Calculated properties

A sheet of MgZnPI (uniaxially strained in-plane by +3%, normal to a shortest lattice vector, remaining dimensions unchanged) was studied in DFT-LDA, where its mean nearest-neighbour (NN) spacing equals 2.483 Å, its geometric thickness (center to center of the outermost atoms) equals 4.017 Å, its minimum distance from I to its nearest neighbors equals 2.854 Å and its maximum first-shell bond length around iodine equals 2.865 Å.

Within PBE+D3(BJ), NbWS3Te (P3m1, trigonal) ((0001) plane strained biaxially by +3%, remaining dimensions unchanged) is found to have a mean nearest-neighbour (NN) spacing of 2.501 Å, a minimum distance from Te to its nearest neighbors of 2.796 Å and a maximum first-shell bond length around tellurium of 2.796 Å.

Within rVV10, TiMoS2Se2 (P3m1, trigonal) ((0001) plane strained biaxially by +4.5%, remaining dimensions unchanged) is found to have a mean nearest-neighbour (NN) spacing of 2.534 Å, a minimum distance from S to its nearest neighbors of 2.461 Å and a maximum first-shell bond length around sulfur of 2.503 Å.

TaVCN (R3m, rhombohedral) (in the unit cell of TaNbCN) was studied in GGA-PBEsol, where its mean nearest-neighbour (NN) spacing equals 2.149 Å and its ⟨d⟩ from the V site to its 6 NNs equals 2.211 Å.

Ba2TiPbO6 (Amm2, orthorhombic) (shear strain of +6.75% between the [001] and [010] directions) was studied in GGA-PBEsol, where its mean nearest-neighbour (NN) spacing equals 2.117 Å, its minimum distance from Pb to its nearest neighbors equals 2.048 Å and its maximum first-shell bond length around lead equals 2.229 Å.

Within GGA-PBE, NiSi2 (Fm-3m) (+2.4% uniaxial strain along [001], other dimensions held) is found to have a mean nearest-neighbour (NN) spacing of 2.376 Å, a minimum distance from Ni to its nearest neighbors of 2.376 Å and a maximum first-shell bond length around nickel of 2.376 Å.

PtNi3Al4 (R3, rhombohedral) (in the unit cell of PtNi3Si4) was studied in GGA-PBEsol, where its mean nearest-neighbour (NN) spacing equals 2.384 Å and its ⟨d⟩ from the Al site to its 13 NNs equals 2.630 Å.

A sheet of gallium(II) selenide (uniaxial strain of +1% parallel to the shortest primitive vector) was studied in r²SCAN, where its mean nearest-neighbour (NN) spacing equals 2.452 Å, its geometric thickness (center to center of the outermost atoms) equals 4.742 Å, its minimum distance from Se to its nearest neighbors equals 2.463 Å, its maximum first-shell bond length around selenium equals 2.471 Å and its lateral strain ε_lat (in-plane) equals -0.246 %.

A sheet of ordered HfS0.25Se0.25Te1.5 was studied in PBE+D3(BJ), where its mean nearest-neighbour (NN) spacing equals 2.738 Å, its geometric thickness (center to center of the outermost atoms) equals 10.31 Å, its lattice parameter along the a axis equals 3.836 Å, its b-axis length equals 6.660 Å and its ⟨d⟩ from the Hf site to its 8 NNs equals 3.049 Å.

Within r²SCAN, InCu7O4 (C2/m, monoclinic) ((001) plane strained biaxially by -3%, remaining dimensions unchanged) is found to have a mean nearest-neighbour (NN) spacing of 1.852 Å, a minimum distance from Cu to its nearest neighbors of 1.798 Å and a maximum first-shell bond length around copper of 1.821 Å.

Within r²SCAN+rVV10, Al2NBr (P-6m2) (on the lattice of Ga2NBr) is found to have a mean nearest-neighbour (NN) spacing of 2.265 Å and a ⟨d⟩ from the Al site to its 3 NNs of 2.265 Å.

wurtzite InN (P63mc) (+2.25% shear strain between [11-20] and [0001]) was studied in GGA-PBEsol, where its mean nearest-neighbour (NN) spacing equals 2.154 Å, its minimum distance from In to its nearest neighbors equals 2.154 Å and its maximum first-shell bond length around indium equals 2.165 Å.